Computed values

compound; system; method; remark; result
O vacancy with added 2 H near the interface of SiO2 on Si(001) (model 2); 0.8 Å into the Si from interface 1; r²SCAN; "one site in one model; a metastable level in HSE06; the same calculation in HSE06 missed its lab check"; "ε(+2/+1) − E_VBM, Si 0.03 eV; ε(-1/-2) − E_VBM, Si 0.58 eV"
interstitial O atom near the interface of a Si2N2O layer on Si(001); 1.8 Å into the Si from interface 2, bonded to 2 Si at charge 0, bonded to 2 Si at charge -2; HISS; "one site in one model; one charge is only metastable; the same calculation in HSE06 missed its lab check"; "ε(0/-1) − E_VBM, Si 4.37 eV; ε(0/-2) − E_VBM, Si 2.64 eV"
V_Si near the interface of HfO2 over SiO2 on Si(001); 1.7 Å into the Si from interface 1, the upper (001) face of Si against SiO2, at a site bonded to 4 Si; HISS; "one site in one model; one charge is only metastable; includes a wider rearrangement of the stack; not converged with the cell's size; the same calculation in HSE06 missed its lab check"; ε(-1/-2) − E_VBM, Si 1.53 eV